Calculations on AuCuSnIn [P3m1] with PBE yield a Drude plasma energy (mean over directions) of 7.241 eV, a Drude plasma energy (in the basal plane) of 7.627 eV, a Drude plasma energy (along c) of 6.399 eV, a resistivity times mean free path, ρλ (mean over directions) of 10.33 10⁻¹⁶ Ω m², a resistivity times mean free path, ρλ (in the basal plane) of 9.628 10⁻¹⁶ Ω m² and a resistivity times mean free path, ρλ (along c) of 12.08 10⁻¹⁶ Ω m². Calculations on cubic Ca3GeAs [Pm-3m] with PBE yield a Drude plasma energy (mean over directions) of 2.166 eV, a resistivity times mean free path, ρλ (mean over directions) of 22.58 10⁻¹⁶ Ω m², a Poisson's ratio (Hill average) of 0.256, a longitudinal speed of sound in a polycrystal of 4.641 km/s, a transverse speed of sound in a polycrystal of 2.659 km/s and an elastic Debye temperature of 273.2 K. With PBEsol, we obtain for L12 NaPb3 a Drude plasma energy (mean over directions) of 7.321 eV and a resistivity times mean free path, ρλ (mean over directions) of 9.578 10⁻¹⁶ Ω m². Calculations on trigonal SrAl2Si2 [P-3m1] with PBEsol (remark: doubtful) yield a Drude plasma energy (mean over directions) of 2.022 eV, a Drude plasma energy (along c) of 1.331 eV and a resistivity times mean free path, ρλ (along c) of 109.1 10⁻¹⁶ Ω m². Calculations on L12 SiNi3 with PBEsol yield a Drude plasma energy (mean over directions) of 1.833 eV and a resistivity times mean free path, ρλ (mean over directions) of 24.53 10⁻¹⁶ Ω m². With PBEsol, we obtain for orthorhombic AgCuAl2 [Pmm2] (remark: doubtful) a Drude plasma energy (mean over directions) of 6.131 eV. Calculations on trigonal LaAl2Pb2 [P-3m1] with PBE yield a Drude plasma energy (mean over directions) of 4.094 eV, a Drude plasma energy (in the basal plane) of 4.600 eV, a Drude plasma energy (along c) of 2.821 eV, a resistivity times mean free path, ρλ (mean over directions) of 20.17 10⁻¹⁶ Ω m², a resistivity times mean free path, ρλ (in the basal plane) of 16.78 10⁻¹⁶ Ω m² and a resistivity times mean free path, ρλ (along c) of 33.82 10⁻¹⁶ Ω m². With PBEsol, we obtain for rhombohedral W3Ag [R-3m] (remark: doubtful) a Drude plasma energy (mean over directions) of 5.360 eV and a Drude plasma energy (along c) of 5.331 eV. Calculations on Ti3S2 [R32] with PBE yield a Drude plasma energy (mean over directions) of 1.501 eV, a Drude plasma energy (in the basal plane) of 1.551 eV, a Drude plasma energy (along c) of 1.395 eV, a resistivity times mean free path, ρλ (mean over directions) of 42.89 10⁻¹⁶ Ω m², a resistivity times mean free path, ρλ (in the basal plane) of 41.39 10⁻¹⁶ Ω m² and a resistivity times mean free path, ρλ (along c) of 46.23 10⁻¹⁶ Ω m².